La$_3$TiO$_4$Cl$_5$ in Pnma
functional: r2SCAN meta-GGA
m$_h$* (harmonic average over directions): 0.933 m_e

Ba$_2$SnTe$_3$ in P$\bar{3}$m1
functional: DFT-LDA
effective mass of electrons: 0.24 m_e

Ca3EuBi16 in Imm2
functional: PBE+U
average volume per atom: 32.2 Å3/atom

ordered In$_2$Se$_{0.5}$S$_{0.5}$ in R$\bar{3}$m
functional: TASK
density of states N(E) averaged over approximately E$_F$ ± 0.4 eV: 0.265 states/eV per atom